At the SOGGA level, ScSbTe in No. 129 shows a formation energy from the elements of -0.83 eV atom⁻¹.

According to RPA@r2SCAN, beta-MoNi4 has a formation energy from the elements of -0.02 eV atom⁻¹.